Calculated properties

According to r²SCAN, LiAl2SiB6O13(OH)3 (space group Cm) has a shear modulus G of 159 GPa and an elastic modulus of 384 GPa.
At the HSE06 level, K2SnO3 (space group Pnma) shows a net magnetic moment μ of 0.00 μB per atom.
According to PET-OMat, harmonic, on a structure that the potential relaxed and DFT didn't, CoMoF7 (space group Imma) has a MLIP-predicted lowest ω_opt(Γ) (< 0 if imaginary) of 25 cm-1, a maximum phonon frequency at Γ from a machine-learned interatomic potential (no NAC) of 702 cm-1, a lowest vibrational wavenumber among modes that double the unit cell (machine-learned force field, negative when imaginary) of -21 cm-1, an imaginary soft-mode frequency from an ML potential (most negative value, 0 if none) of -21 cm-1 and an upper limit of the phonon spectrum predicted by an ML potential of 710 cm-1.
According to r2SCAN+rVV10, AgSbSe (space group Pbca) has a shear modulus G of 14 GPa and an elastic modulus of 38 GPa.
According to r2SCAN+rVV10, Ga2AlSbTe6 (space group P1) has an enthalpy of formation of -0.34 eV atom⁻¹.
According to r²SCAN, the (013) surface of CuZr2N3 (space group Immm) has a VBM depth below vacuum of 3.85 eV.
At the r²SCAN level, Th2Sc (space group Immm) shows an average volume per atom of 29.7 Å^3/atom.
According to r²SCAN, Zr3TaOs3Si2 (space group P-62m) has a bulk modulus B0 of 211 GPa.